DFT results

* hexagonal close-packed Y: PET-OMAD-S (machine-learned potential) (remark: without LO-TO splitting) top zone-centre optical mode 122 cm^-1